## Ta2CuZn [P4mm]
r2SCAN results
mean atoms-in-molecules (AIM) basin volume for Ta: 17.0 Å^3
mean atoms-in-molecules (AIM) basin volume for Cu: 13.6 Å^3
mean atoms-in-molecules (AIM) basin volume for Zn: 13.7 Å^3

## RuVTa [P4/nmm, #129]
r2SCAN results
μ_0M_s: 0.097 T
spin polarization at EF: 36 %

## Tl2NpO2F4 [C2/m]
r²SCAN shifted to the HSE06 gap results
refractive index at 33° from [001] at a wavelength of 589 nm: 1.78
RI at 589 nm (along b): 1.80
refractive index at 589 nm for light polarized at 35° to a: 1.93

## Cu2YSrBaTlO7 [Pm, #6]
r2SCAN results
ΔE to next VB (same spin): 0.12 eV

## Sn5As4S [I4/mmm, #139]
r2SCAN results
DOS at the Fermi level: 0.39 per eV per atom

## Gd6MnSi2S14 [P3]
r2SCAN results
in-plane (ab) electron effective mass: 2.3 m_0
c-axis electron effective mass: 1.2 m_0

## La3Mg3Pt2Au [P-62m]
r2SCAN results
ħω_p: 3.38 eV
RMS Fermi velocity: 3.78 ×10⁵ m/s
ρ0 × λ: 17.5 ×10⁻¹⁶ Ω m²
minimum plasma frequency: 2.83 eV
largest intraband plasma frequency: 4.27 eV
product of resistivity and electron mean free path along the most favourable axis: 11.5 ×10⁻¹⁶ Ω m²

## Sn4Ca3 [Immm, #71]
r2SCAN results
absorptive part of the interband relative permittivity at 3 eV: 17
absorptive part of the interband relative permittivity at 5 eV: 5.6

## GaCo5Mg2B2 [P4/mbm, #127]
r2SCAN results
reflectance at 450 nm: 46 %
reflectance at 550 nm: 47 %
reflectance at 633 nm: 50 %
reflectance at 650 nm: 51 %

## Ag2RbAsS4 [I-42m, #121]
r²SCAN+rVV10 results
Rb 4p orbital occupancy per atom: 6.0
centre of gravity of the occupied Rb 4p states with respect to the top of the valence band: -10.58 eV
Ag 4d orbital occupancy per atom: 9.8
centre of gravity of the occupied Ag 4d states with respect to the top of the valence band: -3.57 eV
As 4s orbital occupancy per atom: 1.4
centre of gravity of the occupied As 4s states with respect to the top of the valence band: -13.77 eV

## Ni2SiP [Pbca, #61]
r2SCAN results
worst-axis ρ0λ: 23.6 ×10⁻¹⁶ Ω m²

## Rh2SiAs [Pmn21, #31]
r2SCAN results
optical dielectric constant (real part, 633 nm): 16
ε2 at 633 nm: 18

## PdCo2Se4 [Fd-3m, #227]
r2SCAN results
Co 3d orbital occupancy per atom: 7.8
normalized first moment of the occupied Co 3d projected density of states about EF: -1.73 eV
Pd 4d orbital occupancy per atom: 9.1
normalized first moment of the occupied Pd 4d projected density of states about EF: -2.88 eV
Se 4p orbital occupancy per atom: 4.4
normalized first moment of the occupied Se 4p projected density of states about EF: -3.97 eV

## Al2Ni6Y3 [Im-3m, #229]
r2SCAN results
lightness (L*): 84
color coordinate a*: -1
b*: 12
C*ab: 12

## Ru3W [Pmm2, #25]
r2SCAN results
tungsten 5d density of states at the Fermi energy per eV per tungsten atom: 0.58
ruthenium 4d density of states at the Fermi energy per eV per ruthenium atom: 0.83

## Sn2BiNaS4 [Fmm2, #42], tin-119 Mössbauer spectra
r2SCAN results
Sn IS vs. CaSnO3 or SnO2: 3.76 mm/s
Mössbauer quadrupole splitting of tin: -0.26 mm/s
Vzz(Sn): 2.87 ×10²¹ V/m²
EFG asymmetry parameter η at the Sn site: 0.68

## thulium sesquisulfide [Pnma, #62]
r2SCAN results
second-order elastic constant C11: 167 GPa
second-order elastic constant C12: 52.3 GPa
second-order elastic constant C13: 69.5 GPa
second-order elastic constant C22: 178 GPa
second-order elastic constant C23: 53.2 GPa
second-order elastic constant C33: 118 GPa

## Al3NiSc3Ge2 [P-62m, #189]
r2SCAN results
modulus of elasticity in shear: 78.1 GPa
Young's modulus: 189 GPa
Poisson's ratio σ: 0.21
ρ: 4.60 g/cm³
bulk modulus B: 108 GPa
A^U: 0.25

## Cu5Pd4 [I4/mmm, #139]
r2SCAN results
calculated Eg: 0.00 eV

## ordered CuGa0.5Al0.5 [Pmmn, #59]
r2SCAN results
unscreened Drude plasma energy: 5.81 eV
minimum unscreened plasma energy over polarizations: 5.16 eV
lowest plasmon frequency: 15.97 eV
negative of the ratio of the real to the imaginary part of the permittivity at 633 nm: 0.17
solar absorptivity of the opaque material: 29 %
luminous transmittance T_lum for a 10 nm thin film: 9 %

## Nb10Ge6P [P-31m]
r2SCAN results
ratio of absorption cross-section to particle volume for a small sphere suspended in water at wavelengths of 400 to 700 nm: 14 μm²/μm³
ratio of absorption cross-section to particle volume for a small sphere suspended in water at wavelengths of 700 to 1350 nm: 4.2 μm²/μm³

## TiFeBi2O6 [C2/c, #15]
HSE06 results
calculated lowest direct bandgap: 2.09 eV
calculated SOC-corrected band gap: 1.80 eV

## CuNi4Ba2Si4 [C2/m, #12]
r2SCAN results
DOS at the Fermi level: 0.60 per eV per atom

## NiFe3P2 [Pmc21, #26]
r2SCAN results
atomic volume: 10.9 A^3/atom